Computed values

HSE06 gives a Lu_Hf-In_Hf pair in monoclinic hafnium oxide (space group P2_1/c) (charge -1, spin 1/2, about C1 symmetry, nucleus: O with 3 Hf at 2.05 to 2.15 Å, 2.65 Å from the atom with the most spin) (remark: this charge is never the stable one) a ¹⁷O principal hyperfine coupling constant (smallest in magnitude) of -1.38 MHz, an intermediate-magnitude principal value of the ¹⁷O hyperfine tensor of -1.84 MHz, a largest-magnitude principal value of the ¹⁷O hyperfine tensor of -41.6 MHz and a core correction A_1c to the ¹⁷O Fermi-contact hyperfine coupling of 11.2 MHz.